crystal	symmetry	system	theory	theoretical energy gap [eV]
Sn2Ge4SeTe5	P3m1	-	HSE06 hybrid DFT	0.58
ZrNi2P2	I4/mmm	+1% biaxial strain in the (100) plane	r2SCAN meta-GGA	0.00
BaSO3	P21/m	on the lattice of BaSeO3	HSE06 hybrid DFT	5.91
Ca2PtH4	I4/mmm	-	B3PW91	1.01
Mg2Zn3Se4Te	Imm2	at 8 GPa	DFT-LDA	1.53
LaFe2Si	R-3m	-	rSCAN	0.00
LiNO2	Imm2	-	DD-PBE0	5.83
K2SrSnS4	I-42m	-3% biaxial strain in the (001) plane	DD-PBE0	4.00